Calculated properties

We ran ωB97X-D3(BJ) on the transition state of the gas-phase oxidative addition WCp2 + NH3 → WH(NH2)Cp2 (singlet path) and found that its N-H distance (breaking bond) is 1.36 Å, its N-H Mayer bond order (breaking bond) is 0.29, its W-N distance (forming bond) is 2.22 Å, its W-N Mayer bond order (forming bond) is 0.60, its W-H distance (forming bond) is 1.79 Å and its W-H Mayer bond order (forming bond) is 0.54.
When the reaction Si-Si + H2 → Si-H + H-Si of one molecule with one Si-Si bond in hydrogenated amorphous silicon carbide (SiC:H) with 42% H (modelled as Si40C44H60) (at one 2.4 Å bond picked for a low transition state, with the attacked Si bonded to 3 C and 1 Si, and the leaving Si to 3 C and 1 Si at angles of 96°, 101° and 118° to the bond, in the product) is calculated with r²SCAN+rVV10 (remark: the glass is a bond-switching model), the distance from the attacked Si to the leaving Si is 3.50 Å, the distance from the attacked Si to the molecule's attacking H is 1.48 Å, the distance from the molecule's attacking H to the transferred H is 3.93 Å and the distance from the leaving Si to the transferred H is 1.47 Å.
We ran ωB97M-V/SMD//B3LYP-D4 on TS1 for H3PO4-assisted Si–N hydrolysis of SiF3-N(SiH3)2 (Si3N4 cluster model) in water (3 further explicit waters, etchant at 1 mol/L, associative path; at this point: Si-O forms) and found that its Si-N Wiberg bond order (bond to the leaving group) is 0.79, its intrinsic atomic orbital charge on the central Si is 2.02 e, its intrinsic atomic orbital charge on the leaving N is -1.35 e and its Si-O Wiberg bond order (forming bond) is 0.19.
When adsorbed CHCHCCH on the Mo–Si-terminated t-MoSi2(110) surface (t = tetragonal) is calculated with r²SCAN+rVV10//rev-vdW-DF2 (remark: the same calculation in rev-vdW-DF2 missed its lab check), the formation energy (against CH4(g) and H2(g)) is 4.40 eV.
We ran B3LYP-D4/C-PCM on the first intermediate (INT1) of H3PO4-promoted hydrolytic Si–N scission in the SiN_x model cluster Si(NH2)(OH)2-N(SiH3)2 in water (3 further explicit waters, etchant at 1 mol/L, associative path; at this point: adduct) and found that its Si-N distance (bond to the leaving group) is 1.742 Å.
When the gas-phase reaction Sn(dmap)2 + H2O → Sn(OH)(dmap) + Hdmap (dmap: 1-dimethylamino-2-propoxo) is calculated with ωB97M-V//PBE0-D3(BJ) (remark: not checked against measurements), the reaction enthalpy at 298 K is 46.1 kJ/mol, the Gibbs energy of reaction at 298 K and 1 bar is 28 kJ/mol, the Gibbs energy of reaction at 500 K and 1 bar is 15 kJ/mol and the Gibbs energy of reaction at 700 K and 1 bar is 1 kJ/mol.
When fcc rhodium(111) / fcc iridium(111) (the lowest in energy of 3 small samples, listed from the bottom up, strained by up to 0.6%, close-packed rows parallel, with about 25% of the atoms exchanged at random between the two interfacial planes) is calculated with RPBE (remark: the same calculation in r2SCAN missed its lab check; the mixing is imposed, and needn't be stable), the work of adhesion (between the lower Rh and the upper Ir, including the energy of unmixing) is 4.01 J/m².
When the Si-N cleavage reaction in silicon nitride wet etching by aqueous H2F3⁻ (model cluster Si(NH2)3-N(SiH3)2) (3 further explicit waters, etchant at 1 mol/L, associative path) is calculated with ωB97M-V/C-PCM//B3LYP-D4 (remark: this method missed its lab check), the Gibbs energy of the reactant complex relative to the separated reactants (25 °C) is 15.8 kJ/mol, the Gibbs energy of the first transition state relative to the separated reactants (Si-F forms, 25 °C) is 40.3 kJ/mol, the Gibbs energy of the first intermediate relative to the separated reactants (adduct, 25 °C) is -19.4 kJ/mol, the Gibbs energy of the second intermediate relative to the separated reactants (adduct, 25 °C) is 29.8 kJ/mol, the Gibbs energy of the third transition state relative to the separated reactants (Si-N breaks, 25 °C) is 35.2 kJ/mol and the Gibbs energy of the product complex relative to the separated reactants (25 °C) is -60.2 kJ/mol.
We ran PBEsol on HSE06 geometries on the model's 4 O atoms bonded to three Al and one Hf in the amorphous Al2O3 in a stack of bilayer of a-HfO2 on top of a-Al2O3 (remark: atoms' shifts narrowly missed their lab check; one small model of the interface; the band offset between the layers probably has the wrong sign) and found that its mean initial-state O 1s binding-energy shift (relative to the mean line inside the amorphous HfO2) is -0.04 eV, its lowest initial-state O 1s binding-energy shift (relative to the mean line inside the amorphous HfO2) is -0.36 eV and its highest initial-state O 1s binding-energy shift (relative to the mean line inside the amorphous HfO2) is 0.32 eV.
We ran transition-state theory on ωB97M-V//r²SCAN+rVV10 with a CCSD(T) cluster correction on the reaction O-H* + SiH3(NSi2H6) → O-SiH3* + disilazane (first ligand exchange) on amorphous SiO2 surface bearing 4.1 OH groups per nm² (1.45 nm² cell) (remark: r2SCAN+rVV10 missed its lab check on barriers; one patch of a glass that a learned potential made) and found that its log10 of the rate constant of crossing the barrier in s⁻¹ (from the adsorbed state, 300 °C) is 5.3 and its log10 of the rate constant of crossing the barrier in s⁻¹ (from the adsorbed state, 400 °C) is 6.1.
We ran B2GP-PLYP-D3(BJ)//ωB97X-D3(BJ) on the reaction AlHI(g) + e⁻ → AlH⁺(g) + I(g) + 2e⁻ (remark: not checked against measurements) and found that its thermochemical threshold energy at 0 K is 10.36 eV.
We ran RPBE on r²SCAN geometries on vacancy-mediated migration of W in Ti2AlN (P63/mmc, #194) (on Al's site, paired with a vacancy of Al) (remark: the same calculation in r2SCAN missed its lab check; diffusion in real samples may be far faster) and found that its activation energy of diffusion with equilibrium vacancies (against bulk Al) is 3.94 eV.